First-principles data

Calculations on silver mercury aluminum telluride (AgHg2AlTe4) (space group #121) (gap: G0W0, wavelength: 248, period: 100, width: 30, height: 150) with Meep, on r²SCAN+rVV10 with the gap of G0W0 from r²SCAN yield a WGP ER (λ = 248 nm) of 42.9 dB and a wire-grid transmission for the passed polarisation at 248 nm of 42 %.
Calculations on MgCd2ZnTe4 (space group I-42m) with Meep, on r²SCAN with the gap of HSE06 yield a WGP ER (λ = 248 nm) of 43.8 dB and a wire-grid transmission for the passed polarisation at 248 nm of 37 %.
With Meep, on r²SCAN+rVV10 with the gap of HSE06, we obtain for γ-GeTe (space group Pnma) a WGP ER (λ = 248 nm) of 16.2 dB and a wire-grid transmission for the passed polarisation at 248 nm of 49 %.
Calculations on strontium manganese gallium oxide (Sr2MnGaO5) (space group #46) with Meep, on r²SCAN with the gap of HSE06 yield a WGP ER (λ = 248 nm) of 5.0 dB and a wire-grid transmission for the passed polarisation at 248 nm of 83 %.
Calculations on LuWO4 (space group P2/c) with Meep, on r²SCAN+U with the gap of HSE06 yield a WGP ER (λ = 248 nm) of 14.3 dB and a wire-grid transmission for the passed polarisation at 248 nm of 61 %.
Calculations on iron cobalt germanide (Fe2Co5Ge) (space group #55) with Meep, on r²SCAN yield a WGP ER (λ = 248 nm) of 20.9 dB and a wire-grid transmission for the passed polarisation at 248 nm of 44 %.
With Meep, on r²SCAN with the gap of HSE06, we obtain for CrTa2O6 (space group P42/mnm) a WGP ER (λ = 248 nm) of 6.3 dB and a wire-grid transmission for the passed polarisation at 248 nm of 80 %.
With Meep, on r²SCAN with the gap of HSE06, we obtain for strontium copper oxide (SrCuO2) (space group #63) a WGP ER (λ = 248 nm) of 8.4 dB and a wire-grid transmission for the passed polarisation at 248 nm of 46 %.
With an index that was given by hand, we obtain for inverse spinel nickel ferrite (space group #74) (gap: HSE06, wavelength: 248, period: 100, width: 30, height: 150) (remark: with an index that was given by hand) a WGP ER (λ = 248 nm) of 19.9 dB, a wire-grid transmission for the passed polarisation at 248 nm of 53 %, an index of refraction of the film at 248 nm of 2.77 and a film k at 248 nm of 0.77.
Calculations on copper magnesium vanadium oxide (CuMgVO4) (space group #63) with Meep, on r²SCAN with the gap of HSE06 yield a WGP ER (λ = 248 nm) of 18.9 dB and a wire-grid transmission for the passed polarisation at 248 nm of 52 %.
With Meep, on r²SCAN with the gap of HSE06, we obtain for olivine Mn2GeS4 a WGP ER (λ = 248 nm) of 27.1 dB and a wire-grid transmission for the passed polarisation at 248 nm of 45 %.
Calculations on TiV3 intermetallic (space group #225) with Meep, on r²SCAN yield a WGP ER (λ = 248 nm) of 26.1 dB and a wire-grid transmission for the passed polarisation at 248 nm of 60 %.
With Meep, on r²SCAN, we obtain for PdSn intermetallic (space group #194) a WGP ER (λ = 248 nm) of 21.2 dB and a wire-grid transmission for the passed polarisation at 248 nm of 44 %.
Calculations on Pm6CdIn5 intermetallic (space group #71) with Meep, on r²SCAN yield a WGP ER (λ = 248 nm) of 17.5 dB and a wire-grid transmission for the passed polarisation at 248 nm of 41 %.
Calculations on rock-salt tin(II) telluride (space group #225) with Meep, on r²SCAN+rVV10 yield a WGP ER (λ = 248 nm) of 7.2 dB and a wire-grid transmission for the passed polarisation at 248 nm of 34 %.
Calculations on Y2Ir2Zn (space group Immm) with Meep, on r²SCAN yield a WGP ER (λ = 248 nm) of 23.4 dB and a wire-grid transmission for the passed polarisation at 248 nm of 45 %.
Calculations on yttrium hafnium nitride (Y3HfN4) (space group #65) with Meep, on r²SCAN yield a WGP ER (λ = 248 nm) of 18.8 dB and a wire-grid transmission for the passed polarisation at 248 nm of 54 %.
With Meep, on r²SCAN+rVV10, we obtain for HgSn2Bi2 intermetallic (space group #139) a WGP ER (λ = 248 nm) of 21.6 dB and a wire-grid transmission for the passed polarisation at 248 nm of 57 %.
Calculations on scandium zirconium nitride (Sc7ZrN8) (space group #225) with Meep, on r²SCAN yield a WGP ER (λ = 248 nm) of 27.8 dB and a wire-grid transmission for the passed polarisation at 248 nm of 47 %.
With Meep, on r²SCAN+rVV10, we obtain for CsSn6Te8 (space group P-3) a WGP ER (λ = 248 nm) of 23.6 dB and a wire-grid transmission for the passed polarisation at 248 nm of 51 %.
Calculations on LaHg2Bi intermetallic (space group #123) with Meep, on r²SCAN yield a WGP ER (λ = 248 nm) of 20.0 dB and a wire-grid transmission for the passed polarisation at 248 nm of 44 %.
Calculations on Fe2Pd5 (space group C2/c) with Meep, on r²SCAN yield a WGP ER (λ = 248 nm) of 19.8 dB and a wire-grid transmission for the passed polarisation at 248 nm of 45 %.
Calculations on Pb2As3O6Br (space group #11) with Meep, on r²SCAN+rVV10 with the gap of HSE06 yield a WGP ER (λ = 248 nm) of 7.6 dB and a wire-grid transmission for the passed polarisation at 248 nm of 75 %.
Calculations on iron uranate (space group #29) with Meep, on r²SCAN+U with the gap of HSE06 yield a WGP ER (λ = 248 nm) of 21.0 dB and a wire-grid transmission for the passed polarisation at 248 nm of 52 %.